According to PBEsol, Cr2O in P-3m1 (on the lattice of V2O) (remark: without LO-TO splitting) has a highest optical phonon frequency at Γ of 329 cm⁻¹.

According to HSE06, tetragonal Ti4PtLi in P4/mmm (remark: doubtful: it relaxed to a cell whose proportions differ from the given one's by over 8%; without LO-TO splitting) has a highest optical phonon frequency at Γ of 390 cm⁻¹.